Simulation summary

When Y<sub>3</sub>C<sub>2</sub> in P-3m1, No. 164 is calculated with optB86b-vdW, the ΔH<sub>f</sub> is -0.38 eV/atom. We ran AFQMC on cohesion (against r2SCAN) on sodium dititanate (Na<sub>2</sub>Ti<sub>2</sub>O<sub>5</sub>) in C2/m, No. 12 and found that its cohesive energy correction ΔE<sub>coh</sub> from AFQMC is -0.14 eV/atom. When AgHg2GaTe4 in I-42m is calculated with r2SCAN+rVV10, the density is 6.98 g/cm^3, the E<sub>compound</sub> − E<sub>competing</sub> phases is 3 meV atom⁻¹ and the E<sub>coh</sub> per atom is 2.44 eV/atom. We ran r²SCAN on Cd<sub>3</sub>Gd in P6<sub>3</sub>/mmc, No. 194 and found that its max. atomic moment is 7.26 μ_B, its saturation magnetization is 0.00 T, its absolute DOS spin polarization at E<sub>F</sub> is 0.00 % and its energy of the lowest non-ferromagnetic order relative to the ferromagnetic state is -23 meV per magnetic atom.